Simulation summary

TASK gives Te2O2SeS (Pm) a hole mass (harmonic mean over directions) of 0.988 m_e and a median energy of the optical transitions of 5.142 eV.
rev-vdW-DF2 predicts that MgSn₅O₆ (P4mm) (at 3 GPa) (remark: doubtful: the gap is so narrow that the bands may be inverted) has a hole mass (harmonic mean over directions) of 1.708 m_e.
GLLB-SC gives MgCdZnSe₃ (P6₃mc) (at 3 GPa) a hole mass (harmonic mean over directions) of 0.533 m_e.
HSE06+D3 gives C8H10INO (P-1) (remark: doubtful) a hole mass (harmonic mean over directions) of 4.822 m_e.
DFT-PBEsol gives red lead (Pbam) (+1% uniaxial strain along [100], other dimensions held) a hole mass (harmonic mean over directions) of 0.460 m_e, an energy relative to the unstrained cell of 0.301 meV/atom and a uniaxial stress, positive in tension of 0.558 GPa.
DFT (r2SCAN) gives AlLuO₃ (R3̄c) a hole mass (harmonic mean over directions) of 1.069 m_e.
DFT-PBEsol predicts that Ba3Al2O6 (I4/mmm) has a hole mass (harmonic mean over directions) of 1.116 m_e and a median energy of the optical transitions of 9.086 eV.
DFT (LDA) gives RbIn2TlSe4 (P-6m2) a hole mass (harmonic mean over directions) of 0.724 m_e.